First-principles data

[HSE06 hybrid DFT] non-crystalline Al2O3 layer over a non-crystalline InGaZnO4 underlayer, added O atom (bonded to 1 O at 1.45 Å, 1 Ga at 1.87 Å and 1 In at 2.29 Å; 5.3 Å into the amorphous InGaZnO4 from the interface) at interstitial O (charge 0; 5.3 Å into the amorphous InGaZnO4 from the interface) in a stack (remark: one small model of the interface; includes a wider rearrangement of the stack): oxygen partial atomic charge (IAO scheme, ground state) = -0.45 e
[HSE06 hybrid DFT] model of the nitrided Si(110)–SiO2 interface, added O atom (bonded to 2 Si at 1.61 to 1.64 Å with an angle of 140°; 0.1 Å into the amorphous SiO2 from the interface) at an N dangling bond (backed by two Si) with O in place of the N (charge 0; 0.1 Å into the amorphous SiO2 from the interface) in a stack (remark: one small model of the interface): oxygen partial atomic charge (IAO scheme, ground state) = -0.90 e
[HSE06 hybrid DFT] amorphous Al2O3 on amorphous SiO2, O atom (bonded to 1 H at 0.96 Å and 1 Si at 1.61 Å with an angle of 117°; bonded to the added H; 1.8 Å into the amorphous SiO2 from the interface) at interstitial H (charge +1; 2.3 Å into the amorphous SiO2 from the interface) in a stack (remark: one small model of the interface; includes a wider rearrangement of the stack): oxygen partial atomic charge (IAO scheme, ground state) = -0.82 e
[HSE06 hybrid DFT] Al2O3-on-Al0.25Ga0.75N heterostructure with (0001) substrate orientation, O atom (bonded to 3 Al at 1.71 to 1.83 Å; 4.4 Å from the defect's centre; 5.0 Å into the amorphous Al2O3 from the interface at the Ga face (0001) of Al0.25Ga0.75N) at an O vacancy (charge +2; 3.6 Å into the amorphous Al2O3 from the interface at the Ga face (0001) of Al0.25Ga0.75N) in a stack (remark: one small model of the interface; the glass has partly ordered; includes a wider rearrangement of the stack): oxygen partial atomic charge (IAO scheme, ground state) = -0.92 e
[HSE06 hybrid DFT] non-crystalline HfO2 layer over a non-crystalline In2O3 underlayer, O atom (bonded to 1 O at 1.44 Å, 2 Hf at 2.25 to 2.37 Å and 1 La at 2.47 Å; bonded to the added La; 2.4 Å into the amorphous HfO2 from the interface) at an O vacancy with 2 La in place of 2 Hf beside it (charge +2; 1.5 Å into the amorphous HfO2 from the interface) in a stack (remark: one small model of the interface; includes a wider rearrangement of the stack): oxygen partial atomic charge (IAO scheme, ground state) = -0.41 e
[HSE06 hybrid DFT] amorphous HfO2 on amorphous InGa3Zn2O8, O atom (bonded to 1 Sn at 1.92 Å, 1 Ga at 1.92 Å and 1 In at 2.07 Å; bonded to the added Sn; 2.3 Å into the amorphous InGa3Zn2O8 from the interface) at Sn on Ga's site with added H (charge +2; 2.3 Å into the amorphous InGa3Zn2O8 from the interface) in a stack (remark: one small model of the interface; includes a wider rearrangement of the stack; atoms move off their sites): oxygen partial atomic charge (IAO scheme, ground state) = -0.82 e